DFT results

Formula	Symmetry	System	expt.	Functional	Result
Ca₂Ni₆P₅	#139	[001] axis strained uniaxially by -1.5%	-	DFT (PBEsol)	mean strain normal to the load axis 0.454 %
Sr₂PbZrO₆	#225	-	-	WC	hole effective mass (harmonic mean over directions) 1.298 mₑ
AgFeO2	R-3m	+3% uniaxial strain along [1-100]	-	r2SCAN meta-GGA	magnetization M 0.6 Bohr magnetons per atom
ZnO	#216	at p = 3 GPa	ZnO (zinc blende, F-43m) at ambient pressure: band gap = 3.27 eV	PBE+D3(BJ)	theoretical minimum direct energy gap 0.739 eV
FeNbO₄	#65	FM spin arrangement	-	LAK	magnetization M 0.8 Bohr magnetons per atom
AlN	-	at p = 3 GPa	AlN (hexagonal, P63mc) at ambient pressure: density = 3.26 g/cm³ (theoretical); AlN (wurtzite, P63mc) at ambient pressure: a = 3.11, c = 4.98 Å	DFT (PBE)	lattice parameter a 3.116 Å; lattice parameter c 4.990 Å; crystal density 3.245 g/cm3; mean nearest-neighbour distance 1.893 Å; min. NN distance for Al 1.893 Å
InScO₃	#194	-	-	DFT (PBEsol)	formation enthalpy -2.6 eV per atom
WMoP₂I₂	#187	-	-	rev-vdW-DF2	average volume per atom 20 Å^3/atom